First-principles data

TaMoC2 (space group P-6, No. 174) by PET-MAD-S 1.6 (machine-learned potential) (remark: without LO-TO splitting) → top optical phonon 804 cm-1
Ag2CuTaTe4 (space group P-42m, No. 111) by r2SCAN meta-GGA (remark: without LO-TO splitting) → top optical phonon 209 cm-1